r²SCAN predicts that Y2Cu2In3 in C2/m has an enthalpy of formation of -0.42 eV/atom.
r²SCAN gives BaZr2F11 in Ibam a net magnetic moment μ of 0.07 Bohr magnetons per atom.